Computed values

rev-vdW-DF2 run on CH2OH on the (211) surface of rhodium precovered with 2.8 CH2CHCH2 species per nm², in-plane cell area 1.07 nm² finished: closest C(ads)–Rh(surf) contact = 2.06 Å, closest O(ads)–Rh(surf) contact = 2.30 Å, intramolecular C–H bond length of the adsorbed species = 1.10 Å, intramolecular C–O bond length of the adsorbed species = 1.45 Å, intramolecular O–H bond length of the adsorbed species = 0.99 Å